Calculated properties

* niobium (110) [Im-3m] on a zirconia (110) [P21/c] substrate, lattice match 2: r2SCAN+rVV10 (remark: this method failed a lab check: work of separation) work of interfacial separation 2.07 J/m2
* Si2CN4 (100) [Aea2]/ZnO2H2 (001) [P212121] heterointerface: r2SCAN+rVV10 with HSE06 band edges barrier height for holes going from Si2CN4 to ZnO2H2 0.927 eV, barrier height for electrons going from ZnO2H2 to Si2CN4 1.77 eV
* 1L-HfSSe/1L-molybdenum diselenide: r2SCAN+rVV10 interfacial binding energy (E_b) 15.6 meV/Å², d_int 3.51 Å, interfacial dipole 0.0477 eV
* barium calcium tungstate (001) [I4/m]/barium stannate (100) [Pm-3m] heterointerface: r2SCAN+rVV10 with HSE06 band edges barrier height for holes going from Ba2CaWO6 to BaSnO3 -0.137 eV, barrier height for electrons going from BaSnO3 to Ba2CaWO6 1.52 eV
* zirconium diboride (0001) [P6/mmm] on a ruthenium (0001) [P63/mmc] substrate: r2SCAN+rVV10 work of interfacial separation 5.73 J/m2, shortest film–substrate distance 2.25 Å, ΔΦ (ZrB2 relative to Ru) 1.05 eV
* CuAl (001) [C2/m] on a BaHfN2 (001) [P4/nmm] substrate: r2SCAN+rVV10 shortest film–substrate distance 1.95 Å, interfacial dipole 3.58 eV
* Cu6Sn5 (110) [C2/c] on an aluminum (100) [Fm-3m] substrate: r2SCAN+rVV10 work of interfacial separation 2.11 J/m2, shortest film–substrate distance 2.46 Å, ΔΦ (Cu6Sn5 relative to Al) 0.133 eV
* magnesium oxide (100) [Fm-3m] on a cadmium telluride (100) [F-43m] substrate: r2SCAN+rVV10 work of interfacial separation 0.424 J/m2, shortest film–substrate distance 2.40 Å, interfacial dipole -1.16 eV
* zinc gallate (111) [Fd-3m] on a magnesium aluminate (111) [Fd-3m] substrate, lattice match 3: r2SCAN+rVV10 work of interfacial separation 5.72 J/m2, shortest film–substrate distance 1.92 Å, interfacial dipole 1.56 eV
* orthorhombic BaMg5Sn2 in Immm: r2SCAN density 3.77 g/cm^3, decomposition energy ΔE_d (compound minus competing phases) 23 meV per atom, cohesive energy E_c 2.47 eV/atom, DOS at the Fermi level 0.23 per eV per atom
* indium (101) [I4/mmm] on a CoGa3 (111) [P42/mnm] substrate: r2SCAN+rVV10 work of interfacial separation 1.53 J/m2, shortest film–substrate distance 2.69 Å, ΔΦ (In relative to CoGa3) -0.610 eV
* Pnma TiSi(210) on P21/c TaON(100): r2SCAN+rVV10 with HSE06 band edges (remark: this method failed a lab check: a barrier's change between two metals on one substrate) n-type SBH 0.342 eV, p-type SBH 2.73 eV
* Pnma Ru4Si3(001) on Fm-3m Cu(100), fit 3: r2SCAN+rVV10 work of interfacial separation 3.48 J/m2, shortest film–substrate distance 2.39 Å, ΔΦ (Ru4Si3 relative to Cu) -0.0414 eV
* cesium lead bromide (100) [Pm-3m] on a sodium bromide (100) [Fm-3m] substrate: r2SCAN+rVV10 work of interfacial separation 0.374 J/m2, shortest film–substrate distance 3.07 Å, interfacial dipole 0.192 eV
* gold (110) [Fm-3m] on a scandium vanadate (101) [I41/amd] substrate: r2SCAN+rVV10 shortest film–substrate distance 2.35 Å, interfacial dipole 0.618 eV
* SiGe (110) covered by Cr3Ge: r2SCAN with HSE06 band edges n-type SBH 0.690 eV, p-type SBH 0.345 eV
* gallium arsenide/aluminum arsenide heterojunction, (001) orientation, at the in-plane lattice constant of AlAs0.9375P0.0625: HSE06 + SOC barrier height for electrons going from GaAs to AlAs 0.0854 eV, barrier height for holes going from GaAs to AlAs 0.589 eV, theoretical band gap of GaAs 1.30 eV, theoretical band gap of AlAs 1.97 eV [expt.: the interface of AlAs with GaAs: valence band offset = 0.55 eV (GaAs's edge is the higher); the interface of GaAs with AlAs: conduction band offset = 0.29 eV (AlAs's edge is the higher, 300 K)]
* molybdenum disilicide (101) [I4/mmm] on a lanthanum hafnate (110) [Fd-3m] substrate, lattice match 2: r2SCAN+rVV10 shortest film–substrate distance 1.68 Å, interfacial dipole 1.98 eV
* interface between molybdenum (110) and strontium fluoride (110): r2SCAN+rVV10 metal–substrate distance 2.29 Å
* Pm-3m ThRh3(110) on I4/mmm Pt2Si(112), fit 3: r2SCAN+rVV10 work of interfacial separation 3.69 J/m2, shortest film–substrate distance 2.31 Å, ΔΦ (ThRh3 relative to Pt2Si) -1.06 eV
* SRO (101) [Pnma] on a boron nitride (100) [F-43m] substrate: r2SCAN+rVV10 shortest film–substrate distance 1.36 Å, interfacial dipole -0.00840 eV
* beryllium telluride (110) [F-43m] on a calcium oxide (100) [Fm-3m] substrate: r2SCAN+rVV10 work of interfacial separation 0.555 J/m2, shortest film–substrate distance 1.50 Å, interfacial dipole 2.12 eV
* SiGe (110) covered by diplatinum silicide: r2SCAN with HSE06 band edges n-type SBH 0.890 eV, p-type SBH 0.144 eV
* Fm-3m LaSe(100) on I-4 ZnIn2Te4(100): r2SCAN+rVV10 (remark: this method failed a lab check: work of separation) work of interfacial separation 0.943 J/m2